First-principles data

Q: What does r²SCAN give for BiIn2SbO8 (space group Immm)?
A: The average nearest-neighbor distance around Sb (CN = 6) is 2.009 Å.

Task: estimate the r2SCAN+D3(BJ)-ATM result for a Zr-for-Ta substitution (site 2 of 2) in Ta4SrO11 (space group P6_322) (on 1 of 8 sublattice sites).
Answer: substitution energy 1.27 eV

Task: estimate the GGA-PBEsol result for GaAlNAs (space group Pmn21).
Answer: D(E) averaged from about 0.4 eV below to about 0.4 eV above E_F 0.074 states/eV per atom

Task: estimate the r2SCAN+D3(BJ)-ATM result for ordered AlAs0.5Sb0.5 (space group P3m1).
Answer: theoretical largest energy gap near the Fermi level 0.941 eV and theoretical occupied-unoccupied gap 0.941 eV

Q: What does HSE06 give for a Zn-for-Ga substitution (site 1 of 3) in Al3Ga3AsSb5 (space group Pm) (on 1 of 6 sublattice sites) (remark: doubtful: it includes the strain energy of another functional's geometry)?
A: The substitution energy is 0.70 eV.

Task: estimate the LDA result for FeC6N6H8O2 (space group C2/m).
Answer: largest on-site spin moment 3.466 Bohr magnetons

Q: What does HSE06 give for a Pb-for-Mo substitution in B2 Mo0.5W0.5 (6.25% Pb substitution)?
A: The D(E) averaged from about 0.4 eV below to about 0.4 eV above E_F is 0.345 states/eV per atom.

Task: estimate the PBEsol+DMFT result for a Co-for-In substitution (site 1 of 2) in InSb (indium monoantimonide) (space group Cmcm) (8.33% Co substitution).
Answer: largest screened d-shell local moment in the paramagnetic phase 0.183 Bohr magnetons and max. instantaneous d moment 1.345 Bohr magnetons

Q: What does HSE06 give for SrPt2Zn4 (space group P42/mnm)?
A: The theoretical bandgap is 0.00 eV.

Task: estimate the GGA-PBEsol result for the (11-20) facet of LaScO3 (lanthanum scandium oxide) (space group P-6m2) (17.8 Å thick layer).
Answer: surface energy σ 1.66 J/m2

Task: estimate the HSE06 result for FeCoPt2O6 (space group Cmmm).
Answer: largest on-site spin moment 3.703 Bohr magnetons

Task: estimate the TASK result for an ultrathin sheet of In2SSeTe (space group Cm) (2-layer slab) (remark: doubtful).
Answer: valence band maximum below the vacuum level 5.00 eV